Compound; Space group; Method; Average distance between V and its 14 nearest neighbours [angstrom]
Ti2V4Co5Ir; No. 44; DFT (PBEsol); 2.693